{"compound": "HfTiNbN3", "space_group": "P-3m1", "system": "P-3m1 order with 0% unlike pairs", "method": "r2SCAN", "formation energy per atom [eV atom⁻¹]": -1.70}
{"compound": "ordered ScTa0.5Nb0.5O4", "space_group": "#3", "method": "PBE", "remark": "doubtful: it includes the strain energy of another functional's geometry", "formation energy per atom [eV atom⁻¹]": -3.14}
{"compound": "Ba2NiWO6", "space_group": "Fm-3m", "method": "PBE", "formation energy per atom [eV atom⁻¹]": -2.32}
{"compound": "GeSb4Si2", "space_group": "#11", "method": "PBE", "formation energy per atom [eV atom⁻¹]": 0.32}